We ran HSE06-D3(BJ)//r2SCAN+rVV10 on the reaction SiH2Cl* → SiH* + HCl(g) (elimination from an adsorbed fragment; the group's Cl leaves with one of its own H atoms) at two bonded surface atoms (Ge-SiH2Cl and Ge-H) on otherwise H-covered Ge(110) (1.36 nm² cell) (remark: not checked against measurements) and found that its reaction energy (to the separated products) is 2.79 eV, its reaction energy (to the adsorbed products, before desorption) is 2.46 eV and its desorption energy of the gaseous product is 0.33 eV.

We ran optB88-vdW//rev-vdW-DF2 on the surface reaction Ti(NH2)Br(ads) → Ti(HBr)(NH)(ads) on TiN(100) with N/Ti termination (remark: this method puts whole depositions too far uphill) and found that its reaction energy (each species adsorbed separately) is 2.93 eV.

We ran rev-vdW-DF2//r2SCAN+rVV10 on the reaction O-[C5H13O2Si]* + MoCl5 → O-MoCl4* + [C5H13O2Si]Cl at a full inhibitor layer of trimethoxy(propyl)silane (bound by Si(nPr)(OMe)3 + H* → SiC5H13O2* + CH4O; 2.0 per nm²) on amorphous TiO2 with 4.1 OH per nm² (1.46 nm² cell) (remark: not checked against measurements; one patch of a glass that a learned potential made) and found that its reaction energy (from the separated reactants to the adsorbed products) is -0.97 eV and its reaction energy (from the separated reactants to the separated products) is -0.37 eV.

When the elementary step SiF2CH3* + * → CH3* + SiF2* on Si-terminated CoSi2(111) is calculated with optB88-vdW//rev-vdW-DF2 (remark: not checked against measurements), the reaction energy (each species adsorbed separately) is 0.25 eV.

We ran HSE06-D3(BJ)//r2SCAN+rVV10 on the reaction Hf(NMe2)4 → HfC8H24N4(H)* (in which the surface's O-H bond parts, with what it took from the surface in brackets; Hf(NMe2)4 = tetrakis(dimethylamido)hafnium) at a full inhibitor layer of (dimethylamino)trimethylsilane (bound by SiMe3(NMe2) + H* → SiC3H9* + C2H7N; 2.5 per nm²) on amorphous HfO2 with 6.7 OH per nm² (1.19 nm² cell) (remark: not checked against measurements; a product has no bond to the surface, and might desorb; one patch of a glass that a learned potential made) and found that its reaction energy (from the separated reactants to the adsorbed products) is -0.82 eV.

When the etch step (*Si)2(*SiH)SiF + HF(g) → (*Si)2SiF2 + *SiH2 (HF breaking the Si-Si dimer bond; doped with As; As in place of a subsurface Si, two bonds from the site) on silicon (100) surface in the 2×1 reconstruction with one hydrogen atom at each end of every dimer (simulation cell of 1.18 nm²) is calculated with rev-vdW-DF2//r2SCAN+rVV10 (remark: not checked against measurements; a state is metallic, and so sensitive to the k-mesh; for very heavy doping, and the dopant's effect is uncertain by about 0.1 eV), the reaction energy (from the separated reactants to the product) is -1.29 eV.

When the reaction C2H3O2* + H2O → AcOH + OH* at a full inhibitor layer of acetic acid (bound by AcOH + OH* → C2H3O2* + H2O; 5.6 per nm²) on Cu2O(100) with a bridging OH density of 5.6 nm⁻², as a model of the native oxide on Cu (A = 1.43 nm² per cell) is calculated with r2SCAN+rVV10 (remark: this method missed its lab check on layers' densities and losses; the reference surface relaxed to a lower form), the reaction energy (from the separated reactants to the adsorbed products) is -0.56 eV, the reaction energy (from the separated reactants to the separated products) is 0.32 eV and the desorption energy of the gaseous product is 0.88 eV.

When the reaction Ru(CH2CHCH2)(cod)* → Ru(CH2CHCH2)* + cod* on Ru(0001) (cod: 1,5-cyclooctadiene) is calculated with optB88-vdW//rev-vdW-DF2 (remark: this method puts whole depositions too far uphill), the reaction energy (each species adsorbed separately) is -0.23 eV.

We ran ωB97M-V//r2SCAN+rVV10 with a CCSD(T) cluster correction on the reaction SiHSiH3(g) + H* → SiH2(SiH3)* (insertion in a surface bond) at a surface Ge atom next to Ge on H-passivated Si(001)-(2×1) (A = 2.36 nm² per surface cell) (remark: not checked against measurements; a structure isn't fully relaxed) and found that its reaction energy (from the separated reactants to the product) is -3.00 eV.

When CH2CH2OH* dissociation to CH2CHOH* + H* at the (111) surface of nickel is calculated with rev-vdW-DF2 (remark: not checked against measurements), the reaction energy (each species adsorbed separately) is -0.35 eV.

We ran r2SCAN+rVV10//rev-vdW-DF2 on the reaction Pt(MeCp)(CH2)(CH3)2* → Pt(MeCp)(CH3)2* + CH2* on Pt(111) (remark: this method puts whole depositions too far uphill) and found that its reaction energy (each species adsorbed separately) is -0.60 eV.

We ran RPBE//r2SCAN+rVV10 on the reaction SiH(NMe2)3 → Si(NMe2)3* + H* (SiH(NMe2)3 = tris(dimethylamino)silane) on clean (110) surface of tungsten (A = 1.13 nm² per cell) (remark: not checked against measurements) and found that its reaction energy (from the separated reactants to the adsorbed products) is -0.99 eV.

We ran optB88-vdW//rev-vdW-DF2 on the reaction Ti(cyclo[CCHCHCHCHCH])(C6H6)* → Ti(C6H6)* + cyclo[CCHCHCHCHCH]* on Si-terminated C54-TiSi2(111) (remark: this method puts whole depositions too far uphill) and found that its reaction energy (each species adsorbed separately) is -0.93 eV.

We ran HSE06-D3(BJ)//r2SCAN+rVV10 on the reaction O-H* + HfCl4 → O-HfCl3* + HCl at a full inhibitor layer of (dimethylamino)trimethylsilane (bound by SiMe3(NMe2) + H* → SiC3H9* + C2H7N; 2.5 per nm²) on a-Si2N2O (NH2: 1.7 nm⁻², OH: 3.4 nm⁻², NH: 3.4 nm⁻²) (A = 1.18 nm² per cell) (remark: not checked against measurements; its edge-sharing tetrahedra may be unusually reactive; one patch of a glass that a learned potential made; the slab has a lower form) and found that its reaction energy (from the separated reactants to the separated products) is 0.84 eV.

When the elementary step cyclo[CH2CH2CHCHCH]* → c-C5H6* + H* on CoSi(100) (Co/Si termination) is calculated with optB88-vdW//rev-vdW-DF2 (remark: not checked against measurements), the reaction energy (each species adsorbed separately) is 0.47 eV.

When the reaction O-H* + O-Si(nPr)(OMe)2* → (O)2Si(nPr)(OMe)* + MeOH (later ligand exchange; following O-H* + Si(nPr)(OMe)3 → O-Si(nPr)(OMe)2* + MeOH; the grafted Si is bonded to one O of the surface) on amorphous SiO2 with 4.1 OH/nm² (A = 1.45 nm² per surface cell) is calculated with RPBE//r2SCAN+rVV10 (remark: not checked against measurements; one patch of a glass that a learned potential made), the reaction energy (to the separated products) is 0.11 eV, the reaction energy (to the adsorbed products, before desorption) is 0.01 eV and the desorption energy of the gaseous product is 0.10 eV.